Calculated properties

lanthanum zirconate (110) (Fd-3m) with a copper(110) (Fm-3m) overlayer, coincidence cell 2 by r2SCAN+rVV10 => shortest distance across 1.92 Å, interface dipole 1.53 eV
aluminum nitride (10-10) (P6_3mc) with a silver aluminate (11-20) (P6_3/mmc) overlayer by r2SCAN+rVV10 => work of separation 2.45 J/m², shortest distance across 1.83 Å, interface dipole -0.678 eV
bismuth copper oxytelluride (BiCuOTe) (space group P4/nmm, tetragonal) by r2SCAN+rVV10 => energy of formation -0.64 eV/atom
film of magnesium tungstate (010) (P2/c) on tellurium dioxide (101) (P4_12_12) by r2SCAN+rVV10 with HSE06 band edges => valence offset (film less substrate) -0.284 eV, conduction offset (film less substrate) 0.404 eV
P63/mmc Ti(0001) on P63/mmc GaSe(0001) by r2SCAN+rVV10 (remark: this method failed a lab check: work of separation) => work of separation 2.04 J/m²
aluminum nitride (11-20) (P6_3mc) with a rhenium(0001) (P6_3/mmc) overlayer by r2SCAN+rVV10 => shortest distance across 2.11 Å, interface dipole 0.770 eV
copper dialuminide (101) (I4/mcm) on a hafnium triselenide (101) (P2_1/m) substrate by r2SCAN+rVV10 with HSE06 band edges (remark: this method failed a lab check: a barrier's change between two metals on one substrate) => electron barrier 0.851 eV, hole barrier -0.0245 eV
film of AlO2H(100) (Pnma) on silicon nitride (11-20) (P6_3/m) by r2SCAN+rVV10 with HSE06 band edges => valence offset (film less substrate) -0.762 eV, conduction offset (film less substrate) 1.30 eV
film of silica(01-11) (P3_221) on K2PtS2(001) (Immm) by r2SCAN+rVV10 with HSE06 band edges => valence offset (film less substrate) -5.13 eV, conduction offset (film less substrate) 0.328 eV
platinum on indium arsenide (110) by r2SCAN with HSE06 band edges (remark: this method failed a lab check: a barrier's change between two contacts on one III–V crystal; this method failed a lab check: a barrier's change between two nitrides or other such compounds on Si or Ge) => electron barrier -0.344 eV, hole barrier 0.593 eV
film of titanium dioxide (110) (P4_2/mnm) on titanium cobalt antimonide (110) (F-43m) by r2SCAN+rVV10 with HSE06 band edges => valence offset (film less substrate) -2.52 eV, conduction offset (film less substrate) -0.545 eV
Im-3m Li(111) on Pm-3m Ni3Si(111) by r2SCAN+rVV10 => work of separation 2.24 J/m², shortest distance across 2.39 Å, contact potential -2.27 eV
silver sulfate (011) (Fddd) with a tricalcium tungstate (10-1) (P2_1/c) overlayer by r2SCAN+rVV10 => work of separation 1.19 J/m², shortest distance across 2.10 Å, interface dipole 0.492 eV
lead telluride (100) (Fm-3m) with a niobium nitride (100) (Fm-3m) overlayer by r2SCAN+rVV10 (remark: this method failed a lab check: work of separation) => work of separation 0.991 J/m²
Im-3m Na(110) on Im-3m Ir3Ge7(110) by r2SCAN+rVV10 => work of separation 1.54 J/m², shortest distance across 2.89 Å, contact potential -1.99 eV
F-43m ZnSe(110) on R-3m Ca2PI(10-11) by r2SCAN+rVV10 => work of separation 0.346 J/m², shortest distance across 2.59 Å, interface dipole -0.0277 eV
dysprosium on cadmium sulfide (000-1) by r²SCAN => interface energy -4.39 J/m²
Ca6TiO8 (space group Fm-3m) by r²SCAN => density 3.31 g/cm³, energy above competing phases 15 meV/atom, cohesive energy 5.94 eV/atom
Fm-3m Rh(100) on Fd-3m C(100), fit 2 by r2SCAN+rVV10 (remark: this method failed a lab check: work of separation) => work of separation 4.85 J/m²
strontium(0001) (P6_3/mmc) on a gallium phosphide (110) (F-43m) substrate by r2SCAN+rVV10 with HSE06 band edges (remark: this method failed a lab check: a barrier's change between two metals on one substrate) => electron barrier 1.15 eV, hole barrier 1.06 eV
film of tantalum oxynitride (11-1) (P2_1/c) on magnesium tungstate (11-1) (P2/c) by r2SCAN+rVV10 with HSE06 band edges => valence offset (film less substrate) 1.84 eV, conduction offset (film less substrate) 0.106 eV
nickel(111) (Fm-3m) on an yttrium oxyfluoride (0001) (R-3m) substrate by r2SCAN+rVV10 with HSE06 band edges (remark: this method failed a lab check: a barrier's change between two metals on one substrate) => electron barrier 2.92 eV, hole barrier 3.73 eV
cobalt disilicide (110) (Fm-3m) with a Cu6Sn5(001) (C2/c) overlayer, coincidence cell 2 by r2SCAN+rVV10 => work of separation 2.25 J/m², shortest distance across 2.24 Å, contact potential -0.529 eV
copper(111) (Fm-3m) with a NdCd(110) (Pm-3m) overlayer, coincidence cell 2 by r2SCAN+rVV10 => work of separation 2.60 J/m², shortest distance across 2.59 Å, contact potential -1.38 eV